Simulation summary

- tetragonal PtZnGa [P4_2/mmc]: r2SCAN meta-GGA formation energy from the elements -0.54 eV/atom
- MoPt2-type VPt2 [Immm]: r2SCAN meta-GGA ρ 16.95 g cm⁻³
- hexagonal NaLi2Si [P6_3/mmc]: r2SCAN meta-GGA formation energy from the elements 0.01 eV/atom
- trigonal Ni9Sn [P-3m1]: r2SCAN meta-GGA mean atomic volume 11.4 Å³/atom
- cubic Cs2RhPdH6 [Fm-3m]: r2SCAN meta-GGA formation energy from the elements 0.00 eV/atom
- monoclinic magnesium hydroxide chloride (Mg(OH)Cl) [P2_1/m]: vdW-DF3-opt2 ρ 2.28 g cm⁻³, energy relative to the most stable decomposition products 6 meV/atom
- orthorhombic Ta3O7F [Cmmm]: r2SCAN meta-GGA mean atomic volume 12.2 Å³/atom
- cubic LiTl2LuF6 [Fm-3m]: r2SCAN meta-GGA electronic dielectric permittivity εel (r2SCAN meta-GGA) 2.94
- RbNa2FeO2 [I4/mmm]: r2SCAN meta-GGA formation energy from the elements -1.26 eV/atom
- LuNiGa [Imm2]: r2SCAN meta-GGA mean atomic volume 17.0 Å³/atom
- KSbSe2 [C2/c]: DD-r2SCANH with spin-orbit coupling DD-r²SCANH Eg(min. direct) − Eg(fundamental) 0.06 eV
- TiPtAl2 [Cmcm]: r2SCAN meta-GGA ρ 7.68 g cm⁻³, energy relative to the most stable decomposition products 85 meV/atom, cohesive energy Ec 5.20 eV/atom, total density of states (TDOS) at EF 0.37 per eV per atom
- BaZnGe [P-6m2]: r2SCAN meta-GGA formation energy from the elements -0.59 eV/atom
- perovskite barium zirconium sulfide: r2SCAN+rVV10 mean atomic volume 24.9 Å³/atom
- tetragonal KCoO2 [I-42d], transition: Néel: r2SCAN+U fit to orders θCW (fit to energies of magnetic configurations) -1366 K, spin-wave bandwidth (total-energy mapping method) 146 meV, spin-wave speed c from a spin model fitted to the energies of magnetic orderings 47.5 km s⁻¹
- tetragonal RaS·8H2O [P4]: r2SCAN+rVV10 mean atomic volume 9.4 Å³/atom